compound; symmetry; case; theory; calculated band gap Eg [eV]
Cd3MgZn2O6; P31m; -; r2SCAN+D3(BJ)-ATM; 0.77
petedunnite (CaZnSi2O6); C2/c; -; PBE0; 6.92
selenium dioxide; P42/mnm; -; LDA (VWN); 0.00
MoReS3Te; P3m1; at 1 gigapascals; PBE+D3(BJ); 0.00